First-principles data

Calculations on SiH3Cl [Cmc21] with optB86b-vdW yield a net spin moment of 0.00 μB per atom.
Calculations on Lu2HgTe4 [Fd-3m] with r2SCAN+rVV10 yield a net spin moment of 0.00 μB per atom.
Calculations on Ag7F5 [P-1, No. 2] with HSE06 yield a net spin moment of 0.00 μB per atom.
With r2SCAN+rVV10, we obtain for NaInCl2F2 [P2/c, No. 13] a net spin moment of 0.00 μB per atom.
Calculations on Cs2BaVI6 [P21/c] with PBE yield a net spin moment of 0.00 μB per atom.
With r2SCAN, we obtain for Pr2Ru2I [P63/mmc, No. 194] (remark: 4f moments left out; the magnetic order is undecided) a net spin moment of 0.25 μB per atom.
With r2SCAN, we obtain for Ni2CuGa4 [P4/mmm, No. 123] a net spin moment of 0.00 μB per atom.
Calculations on RbTlSr2F6 [Fm-3m] with r2SCAN0 yield a net spin moment of 0.00 μB per atom.
Calculations on Zr3FeSb5 [P63/mcm, No. 193] with r2SCAN yield a net spin moment of 0.00 μB per atom.
Calculations on CaFe2S4 [P4/nbm, No. 125] with r2SCAN yield a net spin moment of 0.00 μB per atom.
Calculations on ScMn2Co3 [R3m] with r2SCAN yield a net spin moment of 1.92 μB per atom.
Calculations on Mn3Cl8 [C2/m, No. 12] with r2SCAN+U+rVV10 yield a net spin moment of 0.00 μB per atom.
Calculations on K2WTcO6 [Fm-3m] with r2SCAN+U yield a net spin moment of 0.00 μB per atom.
With PBE, we obtain for Er3Ir11B4 [Cmmm] (remark: 4f moments left out) a net spin moment of 0.00 μB per atom.
Calculations on Mg2Fe3Ge [R-3m, No. 166] with PBE yield a net spin moment of 0.00 μB per atom.
Calculations on EuGdN2 [P4/nmm, No. 129] with r2SCAN yield a net spin moment of 0.00 μB per atom.